Formula, Symmetry, Functional, Result
B3Re4W3, P63mc, r2SCAN meta-GGA, calculated VBM–CBM gap 0.00 eV
CCa3Cl3Li, Pm-3m, r2SCAN+rVV10, ΔE_f -1.45 eV per atom
KMn4AsSe3, Cmcm, r2SCAN+rVV10, total magnetic moment per atom 0.00 Bohr magnetons per atom
BeO4PbSi, P1, GGA-PBE, crystal density 5.54 g/cm³; signed distance to the hull of all other phases (positive above) 10 meV atom⁻¹; E_coh 5.71 eV per atom